Computed values

## acac loss from adsorbed Ir(acac)(CO)2, giving Ir(CO)2* and acac*, over Ir(211) at a precoverage of 7.7 CO per nm², 1.82 nm² cell, acac: acetylacetonate
harmonic transition-state theory on optB88-vdW//rev-vdW-DF2 results
remark: the same calculation in rev-vdW-DF2 missed its lab check on clean surfaces' barriers; may be too fast, as any rise to the separated fragments isn't counted
log₁₀ of the reaction probability per gas-surface collision at 300 °C, without blocking by the layer: 0.0

## rutile germanium oxide [P42/mnm, no. 136], Fe(Ge) defect, charge +1, spin 3/2, about D2h symmetry, nucleus: O with 3 Ge at 1.88 to 1.91 Å, 3.92 Å from the atom with the most spin, mean of 8 alike
hybrid DFT (HSE06) results
isotropic part of the ¹⁷O hyperfine tensor: -0.30 MHz
electron–nuclear dipolar coupling constant T for ¹⁷O (A∥ = A_iso + 2T): -0.30 MHz
¹⁷O NQCC: 8.02 MHz
quadrupole asymmetry parameter: 0.11
Voronoi atomic spin population ρ: 0.002 electrons
atomic p spin population ρ_p (PAW sphere): 0.002 electrons

## hexagonal gallium mononitride, In(Ga)-H(i), M_tot = 1 μ_B at q = 0, M_tot = 0 μ_B at q = -1, metastable state at q = 0
HISS results
remark: one charge is never the lowest (negative U); the pair isn't bound at some charges; this method missed its lab check
transition level ε(0/-1) measured from the VBM: 2.28 eV
transition level ε(0/-1) measured down from the CBM: 1.78 eV

## first transition state in the aqueous oxidation of the Si-Ge bond of Si(OH)3-GeH3 (a cluster model of SiGe) by H2O2 with NH3, 3 further explicit waters, etchant at 1 mol/L, its parts already together, multistep oxidation; at this point: Si-O forms
ωB97M-V/SMD//B3LYP-D4 results
Wiberg bond index of the Si–Ge bond to the leaving group: 0.87
partial charge on the central Si from IAO population analysis: 1.55 e
IAO charge q(Ge) of the leaving atom: 0.12 e
Wiberg index of the developing Si···O bond: 0.20

## amorphous phase of In-Ga-Zn-O with 1:1:4 cation stoichiometry, O atom (bonded to 2 Ga and 1 Zn at 1.84 to 2.03 Å), non-defective cell, melt-quench realization 6
HSE06 on r2SCAN geometries results
remark: such values missed their lab check; a learned potential made the glass
NQCC C_Q for ¹⁷O: 5.98 MHz

## wurtzite cadmium(II) sulfide [P63mc, no. 186], Ir(Cd) defect
DD-RSH-CAM results
remark: a charge may not be stable
highest stable defect charge state: 3 e

## ordered Hf0.5Zr0.5O2 [Pc, no. 7], Rh(Hf) defect, polar orthorhombic phase, Hf and Zr in alternate (001) planes, charge +1, spin 1, about C1 symmetry, nucleus: O with 1 Rh at 1.95 Å, 1 Hf at 2.07 Å and 1 Zr at 2.22 Å, 1.95 Å from the atom with the most spin
hybrid DFT (HSE06) results
isotropic part of the ¹⁷O hyperfine tensor: -4.46 MHz
electron–nuclear dipolar coupling constant T for ¹⁷O (A∥ = A_iso + 2T): -5.71 MHz
¹⁷O NQCC: -6.61 MHz
quadrupole asymmetry parameter: 0.29
Voronoi atomic spin population ρ: 0.048 electrons
net s-electron spin within the atom's projector augmented-wave sphere: 0.001 electrons

## initially bare (001)-oriented monoclinic WO3 with 5.5 × 10¹⁴ S atoms/cm² incorporated in place of O, reaction O(surface) + H2S(g) → S(surface) + H2O(g), 1.08 nm² surface cell
HSE06//r2SCAN+rVV10 results
remark: not checked against measurements
avg. reaction energy, zero to current coverage: 0.36 eV
mean ΔE_rxn from 3.7 nm⁻² up to this coverage: 0.81 eV

## NiAl [Pm-3m], interstitial I, most stable site, I takes a site of Al and pushes that atom out, I next to 9 Ni and 6 Al, one Al atom moved from its own site to a site of Ni, host Ni displaced off the lattice sites
DFT (r2SCAN) results
d_min(I-Ni): 2.58 Å
d_min(I-Al): 2.89 Å
off-center displacement of I from the vacancy at the nearest ideal Al site: 0.07 Å
I displacement from the center of the nearest Ni vacancy: 2.4 Å

## rutile tin(IV) oxide, Ca(Sn) defect, net spin moment: 3 μB for charge +1, 2 μB for charge 0
HISS results
remark: the spin is unsure; such values missed their lab check
vertical emission energy for radiative electron capture at charge state +1: 1.71 eV
vertical absorption energy for exciting a valence band electron to the defect at charge +1: 2.34 eV

## Ga_Si defect near the interface of Si3N4 with the polar faces of Al0.25Ga0.75N, 5.6 Å into the amorphous Si3N4 from interface 1, the metal face, (0001), of Al0.25Ga0.75N against Si3N4, at a site bonded to 4 N, Fermi level at the VBM of Al0.25Ga0.75N, against α-Ga and Si
DFT (r2SCAN) results
remark: one site in one model; not checked against measurements
formation energy for a defect charge of 0: 1.82 eV
formation energy for a defect charge of -1: 2.95 eV

## zinc-blende InP [F-43m], P on In's site next to a vacancy of In, charge -1, Cs symmetry, local vibrational mode: the 2nd highest of 10 found about its light atoms
DFT (r2SCAN) results
remark: further local modes may be missing
harmonic vibrational wavenumber: 367 cm⁻¹
ω_harm (64-site cell, 1 k-point): 362 cm⁻¹